{"compound": "P-4m2 phase of InAlP2 with germanium substituted for 6.25% of its indium atoms (6.8×10²⁰ dopants per cm³)", "system": "ordered-alloy model without spin-orbit coupling, periodic arrangement of neutral dopant atoms, undoped bulk r2SCAN cell dimensions", "method": "TASK on r2SCAN geometries", "remark": "not checked against measurements", "energy of the conduction valley at 0.21 of the way from Γ to Z relative to the band edge in the undoped host [eV]": 0.113, "doping-induced change in the separation from the CB minimum of the conduction valley at 0.21 along Γ→Z [eV]": 0.004, "E_C,R − E_CBM (undoped host) [eV]": 0.117}
{"compound": "InAlP2(P-4m2):Si_P 6.25%, 1.4×10²¹ cm⁻³", "system": "ordered-alloy model without spin-orbit coupling, periodic arrangement of neutral dopant atoms, undoped bulk r2SCAN cell dimensions", "method": "TASK on r2SCAN geometries", "remark": "not checked against measurements", "energy of the conduction valley at 0.21 of the way from Γ to Z relative to the band edge in the undoped host [eV]": 0.108, "doping-induced change in the separation from the CB minimum of the conduction valley at 0.21 along Γ→Z [eV]": 0.006, "E_C,R − E_CBM (undoped host) [eV]": 0.102, "change upon doping in the energy offset of the R conduction valley from the CBM [eV]": 0.038}